Formula & Theory & Remark & Common logarithm of the desorption rate coefficient k_des in s⁻¹ at 200 °C & Common logarithm of the desorption rate coefficient k_des in s⁻¹ at 300 °C & Common logarithm of the desorption rate coefficient k_des in s⁻¹ at 400 °C \\
\hline
SiI2* on Si-terminated Mo5Si3(110) & detailed balance with unit sticking on RPBE//rev-vdW-DF2 & the same calculation in rev-vdW-DF2 missed its lab check on binding energies & -1.2 & 2.0 & 4.2 \\